First-principles data

| Crystal | Space group | Functional | Calculated E_LUMO − E_HOMO [eV] |
|---|---|---|---|
| hexagonal BaGeHSc | P-6m2 | PBEsol | 0.000 |